First-principles data

r²SCAN run on B substituting for Si at the Σ9 (221)[1-10] symmetric tilt grain boundary in diamond-cubic Si, substituting on the most compressed Si site, charge -1, one solute atom per 1.33 nm² (remark: not checked against measurements; no finite-size charge correction) finished: segregation energy from a substitutional site in bulk Si (negative if bound) = -0.18 eV